formula  system  theory  result
the gas-phase abstraction Ir(acac)(CO)2 + F → Ir(CH3C(O)CHC(CH2)O)(CO)2 + HF  acac: acetylacetonate  ωB97X-D3(BJ)  Hirshfeld charge on the Ir in the first product 0.09 e; F-H distance (new bond in the second product) 0.93 Å; F-H Mayer bond order (new bond in the second product) 0.97; Hirshfeld charge on the F in the second product -0.22 e
abstraction reaction IrCl(CO)3 + SiCl3 → Ir(CO)3 + SiCl4 in the gas phase  -  ωB97X-D3(BJ)  Hirshfeld charge on the Ir in the first product -0.07 e; Si-Cl distance (new bond in the second product) 2.02 Å; Si-Cl Mayer bond order (new bond in the second product) 1.25; Hirshfeld charge on the Si in the second product 0.34 e